PdNi3Mn4 [No. 229] (at a pressure of 4 GPa) was studied in DFT (LDA), where its density of electronic states g(E) within roughly 0.4 eV on either side of the Fermi level equals 0.897 states/eV per atom and its maximum spin magnetic moment on a single atom equals 2.982 μ_B.

Within DFT-PBEsol, PtIrCoRuSi8 [No. 25] (-1.2% (001) biaxial strain) is found to have a density of electronic states g(E) within roughly 0.4 eV on either side of the Fermi level of 0.350 states/eV per atom.

Within DFT-PBEsol, titanium (Ti) [No. 166] is found to have a density of electronic states g(E) within roughly 0.4 eV on either side of the Fermi level of 1.414 states/eV per atom and an energy difference ΔE with respect to the P6/mmm phase of 38.64 meV per atom.

Within DFT-PBE, TiCd2 [P63/mmc] is found to have a density of electronic states g(E) within roughly 0.4 eV on either side of the Fermi level of 0.715 states/eV per atom, a spin polarization around the Fermi energy of -9.42 % and a maximum spin magnetic moment on a single atom of 1.099 μ_B.

Nb2Ti3W3N8 [P3m1] (+1% biaxial strain in the (0001) plane) was studied in DFT (LDA), where its density of electronic states g(E) within roughly 0.4 eV on either side of the Fermi level equals 0.359 states/eV per atom.

Nb7TiN8 [No. 65] was studied in DFT-PBEsol, where its density of electronic states g(E) within roughly 0.4 eV on either side of the Fermi level equals 0.449 states/eV per atom.

Within DFT-r2SCAN, NbHf3O8 [No. 38] (uniaxial [010] strain of -3%) (remark: doubtful: the average over energy may be far from the value at the Fermi level itself, and can even change the other way) is found to have a density of electronic states g(E) within roughly 0.4 eV on either side of the Fermi level of 0.308 states/eV per atom.

Within DFT (LDA), Zr4S2SeTe5 [Pm] (on the lattice of Mo4S2SeTe5) (remark: doubtful) is found to have a density of electronic states g(E) within roughly 0.4 eV on either side of the Fermi level of 0.834 states/eV per atom.